DFT results

formula, space group, method, remark, mixing energy relative to Hf2TaSe3Te3 and Hf2NbSe3Te3 in the Cm structure [meV/atom]
Hf4TaNbSe6Te6, "P1, No. 1", SevenNet-0 (machine-learned potential), doubtful: it includes the strain energy of another functional's geometry, -0.495